Calculated properties

orthorhombic SiSn [Ama2], (100) facet, H-capped slab of thickness 4.2 Å
functional: r2SCAN+rVV10
E_vac − E_VBM: 5.17 eV

monoclinic BaSrTi2O6 [Pm], substitutional vanadium impurity at the Ti site (site 2 of 2), dopant: V, 25%
functional: DFT-HSE06
remark: doubtful
net spin magnetic moment per cell: 0.500 μB
largest local magnetic moment (spin contribution): 0.409 μB

beta-Sn3N4
functional: PET-OMat-S (machine-learned potential)
average volume per atom: 17.1 Å³ per atom

SrI2 [Pnma], (100) surface, 18.9 Å film
functional: DFT-PBE
E_vac − E_VBM: 6.28 eV

monoclinic WGeSi [C2/m]
functional: PW91
electronic density of states near the Fermi level (within about 0.2 eV): 0.175 states/eV per atom

karrooite (MgTi2O5), (001) facet, 4.9 Å slab
functional: DFT (LDA)
surface formation energy: 1.63 J/m²

orthorhombic NiS2 [Pnma]
functional: DFT-PBE
unit-cell edge length a: 9.306 Å
lattice parameter b: 3.618 Å
length of lattice vector c: 5.539 Å
mass density: 4.374 g/cm^3
⟨dNN⟩: 2.165 Å
shortest interatomic distance: 2.104 Å
experimental value: NiS2 (vaesite, Pa-3): density 4.435 g/cm³ (298 K, X-ray cell volume)

Zr2N2S [P63/mmc], neutral Zr interstitial, 40-atom cell, from the pure elements
functional: DFT (LDA)
remark: doubtful: it includes the strain energy of another functional's geometry
ΔEf: 3.22 eV

monoclinic Hf4AuCu [C2/m], (100) facet, 17.2 Å slab
functional: DFT-PBE
surface formation energy: 2.63 J/m²

tetragonal BaAl4 [I4/mmm], substitutional Ge impurity at the Al site (GeAl) (5-fold site), 1-in-20 doping, with +1.5% equibiaxial strain parallel to (001)
functional: LAK
electronic density of states near the Fermi level (within about 0.4 eV): 0.266 states/eV per atom

triclinic Ge2Si5 [P1], neutral Si vacancy (VSi) (site 8 of 10), supercell size: 28 atoms, chemical potential limit: Ge-rich
functional: DFT (LDA)
remark: doubtful: it includes the strain energy of another functional's geometry
ΔEf: 3.45 eV

Al3GaP4 [P-43m]
functional: GFN1-xTB (tight binding)
maximum phonon frequency at Γ (simulation cell): 368.5 cm-1
energy relative to the composition-weighted average of AlP and GaP in their F-43m forms: -35.34 meV per atom